Simulation summary

Within hybrid DFT (HSE06), interstitial W in Al2SbAs (space group P-4m2) (an ordered alloy) (remark: a lower state may be missing; a further charge may be stable; a charge may not be stable; this method missed its lab check) is found to have a most positive stable charge of 2 e. Ru(C2H5)Cp(CO)2 adsorbed on Ru(10-15) precovered with 4.1 C2H5 per nm² (slab area 1.69 × 10⁻¹⁴ cm² per cell) was studied in rev-vdW-DF2 (remark: this method missed its lab check on clean surfaces; it binds differently on the clean surface), where its change in adsorbate binding energy from the clean surface (positive = weakened, negative = strengthened) equals 1.47 eV. Within r2SCAN+rVV10, an orthorhombic (Pca2_1) HfO2(111) ferroelectric capacitor with Ru(0001) electrodes at zero bias (6 cation planes thick, hcp Ru strained to fit the film, abrupt single-domain model, polarization counted from cubic fluorite, with 1/2 N added for each outermost cation at its top interface, polarized away from the top interface) (remark: not checked against measurements) is found to have an out-of-plane polarisation at the film centre normalised to the bulk value of 94 %. Rh replacing Ce (Rh_Ce) in fluorite CeO2 was studied in DFT (r2SCAN), where its Bader charge on Rh for defect charge state q = +5 equals 1.88 e, its Bader charge on Rh for defect charge state q = +4 equals 1.71 e, its Bader charge on Rh for defect charge state q = +1 equals 1.74 e, its Bader charge on Rh for defect charge state q = 0 equals 1.64 e, its Bader charge on Rh for defect charge state q = -1 equals 1.41 e and its Bader charge on Rh for defect charge state q = -3 equals 0.80 e. Within DFT (r2SCAN), Hf diffusing by the vacancy mechanism in Ti (space group #194) (on the Ti sublattice, in a pair with one Ti vacancy) (remark: a structure wasn't relaxed in its final electronic state) is found to have a magnetic moment of Hf in the lowest-energy state of 0 μ_B, a ground-state relaxation volume of -1.8 Å3 and a shortest Hf-Ti distance in the lowest-energy state of 2.88 Å. Within PBEsol ΔSCF on r2SCAN geometries, Y on Ca's site next to interstitial H in CaF2 (space group Fm-3m) (charge 0, atom: Ca with 8 F at 2.34 to 2.40 Å, 2.7 Å from the defect) (remark: such values missed their lab check, which had only other elements) is found to have a change in calcium 2p binding energy from its perfect-crystal value of -0.18 eV. An In atom (bonded to 5 O; 3.79 Å from the defect) at interstitial H (charge +1; as a hydroxyl; nearest metals Ga at 2.3 Å, Ga at 2.4 Å, Ga at 2.7 Å, Ga at 3.0 Å and Ga at 3.0 Å) in amorphous phase of In-Ga-Zn-O with 1:4:1 cation stoichiometry was studied in LAK on r2SCAN geometries (remark: such values missed their lab check, which had only other elements; a learned potential made the glass), where its QCC C_Q for In-115 equals 116 MHz. O-doped AlN (P63mc, 1.39% of N sites substituted, 6.7×10²⁰ cm⁻³) (periodically repeated neutral dopants, lattice constants fixed at the undoped r2SCAN values, no SOC) was studied in TASK on r2SCAN geometries (remark: the same calculation in HSE06 missed its lab check; the sampled k-points may miss some valleys), where its blue shift of the absorption edge of the undoped host at the same electron concentration in jellium equals 0.770 eV, its electron optical effective mass (undoped host, same electron concentration, jellium background) equals 0.452 m0 and its bare plasma energy of the jellium-doped host at the same electron density equals 1.43 eV.